First-principles data

A Zn atom (neighbours O at 1.98, 1.99 and 2.00 Å; H at 1.60 Å; nearest metal Zn at 2.75 Å; 1.6 Å from the defect) at an O vacancy holding one H (charge -1; as H on metal; the missing O was bonded to 1 Ga and 3 Zn; nearest metals Zn at 1.8 Å, Zn at 1.9 Å, Zn at 2.0 Å, Ga at 3.0 Å and In at 3.3 Å) in amorphous InGaZnO4 was studied in HSE06 on r2SCAN geometries (remark: such values missed their lab check; a learned potential made the glass; it may ionize in a larger cell; metals trap two of the electrons, and in HSE06 such forms are almost never as stable as charge +1), where its QCC C_Q for Zn-67 equals -20.0 MHz and its EFG tensor asymmetry equals 0.35.